Simulation summary

N-vacancy-assisted migration of N-site As in beta-Si3N4 [No. 176] (path: the lowest for long-range travel along one line, charge +1) was studied in DFT-r2SCAN (remark: it may have changed its form; not checked against measurements), where its migration barrier E_m (ε_biaxial = -2%, (001) plane) equals 4.888 eV. Within DFT-r2SCAN, Mo migration by the interstitial mechanism in HfO2 [Pca21] (path: the lowest for long-range travel along one line, charge +2) (remark: a change of spin could lower the barrier; a rival form or path lies close; it may have changed its form; not checked against measurements) is found to have a migration barrier E_m (ε_biaxial = -2%, (001) plane) of 2.844 eV and a migration barrier E_m (ε_biaxial = +2%, (001) plane) of 3.336 eV.